Within r²SCAN+D3(BJ)-ATM, Ba$_2$F$_6$Zn (P$\bar{3}$m1) is found to have a volume of 14.4 Å^3/atom.

Within BLYP, AlCuNi$_2$ (I$\bar{4}$m2) is found to have a volume of 12.3 Å^3/atom.